First-principles data

| Crystal | Symmetry | Case | Functional | ¹³C hyperfine tensor eigenvalue with the smallest absolute value [MHz] | Intermediate-magnitude principal value of the ¹³C hyperfine tensor [MHz] | ¹³C hyperfine tensor eigenvalue with the largest absolute value [MHz] | Core contribution to A_iso(¹³C) [MHz] |
|---|---|---|---|---|---|---|---|
| 4H-SiC | P63mc | Be on Si's site next to Sc on Si's site, 4H polytype, charge -2, spin 1/2, on the hexagonal site of Si and the quasi-cubic site of Si, about Cs symmetry, nucleus: C with 2 Si at 1.83 Å, 1 Be at 1.88 Å and 1 Sc at 2.11 Å, with the most spin | HSE06 hybrid DFT | 15.5 | 16.2 | 186 | -64.8 |
| C | Fd-3m | Li on C's site, charge -2, spin 1/2, about C3v symmetry, nucleus: C with 4 C at 1.53 to 1.55 Å, 5.19 Å from the atom with the most spin, mean of 3 alike | HSE06 hybrid DFT | 5.84 | 5.98 | 9.09 | -0.82 |